Simulation summary

Sc3BSn in Pm-3m, on the lattice of Sc3BPb
functional: PBEsol
bulk modulus K: 83 GPa

Ag-Ni-Sn compound AgNi2Sn in Pmm2
functional: MACE-MPA-0 (machine-learned potential)
bulk modulus K: 118 GPa

Bi5SbSe3Te3 in P3m1
functional: GFN1-xTB (tight binding)
bulk modulus K: 65 GPa

copper cadmium zinc oxide (Cu2CdZnO4) in Cm
functional: MACE-MPA-0 (machine-learned potential)
bulk modulus K: 107 GPa

calcium zinc oxide (CaZn2O3) in P3m1
functional: SevenNet-0 (machine-learned potential)
bulk modulus K: 102 GPa

rock-salt HfN in Fm-3m
functional: r2SCAN+SOC
bulk modulus K: 284 GPa
lab value: bulk modulus 306 GPa (rock salt)

Au (gold) in Fm-3m
functional: PBE
bulk modulus K: 140 GPa
lab value: bulk modulus 180 GPa (fcc)

potassium rubidium bismuth fluoride (KRbBi2F8) in P2/m
functional: SevenNet-0+D3(BJ) (machine-learned potential)
bulk modulus K: 46 GPa

Sc3GaSi in Pm-3m
functional: PET-OMAD-S (machine-learned potential)
bulk modulus K: 60 GPa

Li2Mg3As2S in P4/mmm
functional: PET-OMAD-S (machine-learned potential)
bulk modulus K: 54 GPa

Ga2CS in P3m1
functional: PET-OMAD-S (machine-learned potential)
bulk modulus K: 89 GPa

tin hydride (SnH2) in I4/mmm
functional: SevenNet-l3i5 (machine-learned potential)
remark: doubtful
bulk modulus K: 57 GPa